DFT results

Task: estimate the the study of adsorption in HSE06 (starting from r²SCAN's structures) result for a (0001)-oriented surface of La₂ZnPdO₆ (No. 148).
Answer: adsorption energy of H by HSE06 -1.313 eV